First-principles data

Calculations on Ba4Bi2O [P21/m] with r2SCAN+rVV10 yield a formation energy per atom of -1.7 eV/atom.

Calculations on RbHoSe4 [P4/nbm] with r2SCAN+rVV10 yield an energy separation between the two highest valence bands of 0.76 eV.

Calculations on CaY3Co8P8 [P4/mmm, No. 123] with DFT-r2SCAN yield a N_3d(E_F) of Ca in states/(eV·Ca atom) of 0.19, a N_4d(E_F) of Y in states/(eV·Y atom) of 0.38, a N_3d(E_F) of Co in states/(eV·Co atom) of 0.50 and a N_3p(E_F) of P in states/(eV·P atom) of 0.16.

Calculations on Mg2AuBi [P4/mmm, No. 123] with DFT-r2SCAN yield a principal EFG component V_zz at the Mg site of 0.66 ×10²¹ V/m², an asymmetry parameter of the electric field gradient at Mg of 0.00, a Mg quadrupolar coupling constant C_Q (absolute value) of 3.17 MHz, a max. NQR freq. (Mg) of 0.952 MHz, a principal EFG component V_zz at the Bi site of -22.0 ×10²¹ V/m² and an asymmetry parameter of the electric field gradient at Bi of 0.00.

Calculations on Ce2PaO6 [P-3m1, No. 164] with DFT-r2SCAN yield a N_5d(E_F) of Ce in states/(eV·Ce atom) of 0.021, a N_4f(E_F) of Ce in states/(eV·Ce atom) of 2.63, a N_6d(E_F) of Pa in states/(eV·Pa atom) of 0.016, a N_5f(E_F) of Pa in states/(eV·Pa atom) of 0.054 and a N_2p(E_F) of O in states/(eV·O atom) of 0.014.

With DFT-r2SCAN, we obtain for Y2CoNiAl4 [Amm2, No. 38] an aluminum 3p occupation number per atom of 2.3 and an occupied Al 3p band centre relative to E_F of -2.78 eV.

With DFT-r2SCAN, we obtain for Mg2Ir4In2B [I4/mmm, No. 139] an average Mg Bader charge of 1.63 e, an average Ir Bader charge of -1.14 e, an average In Bader charge of 0.67 e and an average B Bader charge of -0.03 e.

With DFT-r2SCAN, we obtain for ZrNiAu [I4mm, No. 107] a ρλ product along the least favorable axis of 17.1 ×10⁻¹⁶ Ω m².